Simulation summary

## TiCs2TeS2 [#63]
an optimally tuned hybrid (PBE-based, with a spin-orbit correction) results
theoretical Eg^dir − Eg (optimally tuned hybrid): 0.02 eV

## Ni5Co2Si [#123]
r2SCAN results
crystallographic density Dx: 8.64 g/cc
E_hull (compound itself excluded from the hull): 36 meV/atom
atomization energy per atom: 4.87 eV/atom
N(EF): 0.61 per eV per atom

## SiB6CP6(10-11) [#160]
r²SCAN+rVV10 results
remark: may be polar
surface energy σ: 2.62 J m⁻²

## B2 IrLu
r²SCAN, from the Fermi surface results
⟨ωp⟩: 3.96 eV